DFT results

Calculations on polar orthorhombic (Pca21) Hf0.5Zr0.5O2 with Lu on 6.25% of the cation sites and compensating vacancies on 1.56% of the O sites ((001) film at -2% biaxial strain, one quasi-random Hf15Zr15Lu2O63 cell, uniform polarization reversal with oxygen crossing the cation planes, through Pbcm) with r²SCAN+rVV10 (remark: not checked against measurements) yield a ferroelectric switching energy barrier of 135.5 meV per formula unit, an energy difference between the reversed and initial states at fixed dopant positions of 2.5 meV per formula unit and a P_sp (half the switching charge along c) of 65.7 μC/cm². Calculations on an O atom (bonded to 4 In; 3.59 Å from the defect) at interstitial H (charge +1; as a hydroxyl; nearest metals In at 2.4 Å, In at 2.4 Å, In at 2.5 Å, In at 2.7 Å and In at 3.5 Å) in In₂O₃ with an amorphous structure with HSE06 on r²SCAN geometries (remark: such values missed their lab check; a learned potential made the glass; the structure isn't a minimum in HSE06) yield a C_Q (e²qQ/h) of ¹⁷O of -2.11 MHz.